First-principles data

Task: estimate the DFT-HSE06 result for a neutral Ag-site vacancy (next to 4 Ag and 4 Zn) in La3Ag3Zn8 [C2/m, no. 12] (28-atom supercell, elemental reference states) (remark: doubtful: it includes the strain energy of another functional's geometry).
Answer: E_form 1.41 eV

Task: estimate the DFT-PBEsol result for Ti replacing vanadium (site 2 of 2) in Ta2WV3C6 [P-1, no. 2] (substitution level 1/6).
Answer: a-axis length 3.042 Å, unit-cell parameter b 5.228 Å, unit cell dimension c 8.017 Å, average of the 6 shortest interatomic distances from the doping site 2.137 Å and relative change in mean atomic volume 0.965 %

Task: estimate the DFT-PBEsol result for Li2CdSiTe2Se2 [C2].
Answer: compression modulus 33 GPa

Q: What does WC give for WMo2Cr [P4/mmm, no. 123] (remark: doubtful)?
A: The electronic density of states near the Fermi level (within about 0.2 eV) is 0.638 states/eV per atom and the average vF is 4.024 10⁵ m/s.

Task: estimate the DFT-r2SCAN result for Zr2V2Cu3AgGa8 [Fmm2, no. 42].
Answer: average distance from Ag to its 12 nearest neighbors 2.722 Å

Task: estimate the DFT-r2SCAN result for Mg3ZnGa4 [Immm].
Answer: cell volume per atom 18.6 Å³ per atom

Q: What does DFT-r2SCAN give for Au substituting for Cd in Cd3HgS4 [P-43m] (1 in 12)?
A: The a-axis length is 5.883 Å, the average of the 4 shortest interatomic distances from the doping site is 2.477 Å and the relative change in mean atomic volume is -0.858 %.

Task: estimate the HSEsol result for the (11-20) surface of Zr2PbC [P63/mmc] (5.1 Å film) (remark: doubtful).
Answer: electronic density of states near the Fermi level (within about 0.2 eV) 0.489 states/eV per atom

Task: estimate the DFT-PBEsol result for a neutral Rh vacancy (8-fold site) in Hf3Rh4In [R-3m] (32-atom cell).
Answer: electronic density of states near the Fermi level (within about 0.4 eV) 0.654 states/eV per atom

Task: estimate the r2SCAN+rVV10 result for Ge replacing Ga in CsGaS3 [P21/c, no. 14] (substitution level 1/8).
Answer: cell spin magnetic moment 1 μ_B and largest local spin magnetic moment μ_spin 0.192 μ_B

Q: What does N12 give for a neutral H interstitial in LaAl3Ge2 [P63/mmc] (48-atom cell, from the pure elements) (remark: doubtful: it includes the strain energy of another functional's geometry)?
A: The E_form is 0.09 eV.

Q: What does DFT-r2SCAN give for neutral antisite Zr on the Rh sublattice in ZrRhCuSi2 [I-4m2, no. 119] (25-atom supercell, elemental reference states)?
A: The E_form is 2.43 eV.

Task: estimate the DFT-r2SCAN result for the (101) surface of ε-Ti2N [P42/mnm] (7.7 Å film).
Answer: electronic density of states near the Fermi level (within about 0.2 eV) 1.028 states/eV per atom

Task: estimate the DFT-HSE06 result for ScZrSnC(11-20) surface [P-6m2, no. 187] (8.3 Å thick).
Answer: electronic density of states near the Fermi level (within about 0.2 eV) 0.427 states/eV per atom

Task: estimate the DFT-HSE06 result for P replacing N (next to 3 Ga and 1 In) in InGa3N3As [Cm, no. 8] (substitution level 1/12) (remark: doubtful: it includes the strain energy of another functional's geometry).
Answer: energy of substitution -0.43 eV

Q: What does DFT (LDA) give for InBi [I4/m]?
A: The electronic density of states near the Fermi level (within about 0.4 eV) is 0.496 states/eV per atom.